DFT results

formula	space group	case	method	result	measured
GaRu3Y3	Cmcm, orthorhombic	-	r2SCAN	volumetric mass density 7.35 g/cm³; energy relative to the most stable decomposition products 15 meV atom⁻¹; cohesive energy per atom 5.32 eV per atom; density of states at the Fermi level 0.61 per eV per atom	-
Ca3NiN	Cmcm	-	r2SCAN	magnetization M 0.00 μB/atom	-
AsLaS	Pnma, orthorhombic	-	r2SCAN+D4	compression modulus 78 GPa	-
H2PPd6	Pmma, orthorhombic	-	r2SCAN	calculated band gap 0.00 eV	-
B2BeS4	I-42m, tetragonal	-	r2SCAN	enthalpy of formation -0.61 eV per atom	-
B6BeC (22-1) surface	C2/m, monoclinic	-	r2SCAN	surface energy σ 3.08 J/m^2	-
AsBF4Zn2	C2, monoclinic	-	r2SCAN+rVV10	magnetization M 0.00 μB/atom	-
Ag6As4Cd3S12	R3, rhombohedral	temperature: 300	Boltzmann equation in PET-MAD, on a structure that the potential relaxed and DFT didn't	average phonon linewidth-to-frequency ratio at 300 K from the Boltzmann transport equation with a machine-learned interatomic potential 11.32 %	-
C54 NbSi2	Fddd, orthorhombic	-	r2SCAN	enthalpy of formation -0.51 eV per atom	NbSi2 (P6222): formation enthalpy = -32.1 kcal/mol (298 K)
MgSi2O5	P2/c	-	HSE06	calculated band gap 6.82 eV	-
MgS4Tl2	Fd-3m, cubic	-	r2SCAN+rVV10	magnetization M 0.00 μB/atom	-
Cd2Se3S	Pc	-	Boltzmann equation in r2SCAN+rVV10	fraction of the phonon thermal conductivity carried by interband tunneling at 300 K (r2SCAN BTE) 13.17 %; κ_ph anisotropy ratio (max/min, 300 K, r2SCAN-BTE) 1.08; minimum principal component of κ_ph(300 K) from the BTE at the r²SCAN level 1.55 W m-1 K-1; mean relative phonon linewidth at 300 K (BTE, r2SCAN) 4.02 %; average lattice thermal conductivity at 300 K from the Boltzmann transport equation with r2SCAN 1.59 W m-1 K-1	-
As3CNb4 (20-23) surface	P6_3/mmc, hexagonal	-	r2SCAN	surface energy σ 2.16 J/m^2	-
LaO(O2)	Cmcm	-	a learned potential, harmonic, on a structure that the potential relaxed and DFT didn't	lowest zone-center optical phonon frequency (MLIP, imaginary shown as negative) -454 cm⁻¹; MLIP highest zone-center phonon frequency without the non-analytical correction 1184 cm⁻¹; minimum phonon frequency over cell-doubling q-points with a machine-learned interatomic potential (negative values denote imaginary frequencies) -464 cm⁻¹; most negative phonon frequency (MLIP, 0 if no imaginary modes) -464 cm⁻¹; upper limit of the phonon spectrum predicted by an ML potential 1184 cm⁻¹	-
Hf2S7Sr3	Cmc2_1, orthorhombic	no spin	r2SCAN+rVV10	enthalpy of formation -2.15 eV per atom	-
MgMo2O5	Cmcm, orthorhombic	-	r2SCAN+U	largest atomic magnetic moment 1.01 Bohr magnetons; saturation magnetization 0.00 T; ferromagnetic stabilization energy relative to the lowest competing magnetic order -34 meV per magnetic atom	-